The (101) surface plane of Nb5W4Mo [P4/mmm] (12.6 Å thick film) was studied in DFT-PBEsol, where its workfunction equals 4.0 eV.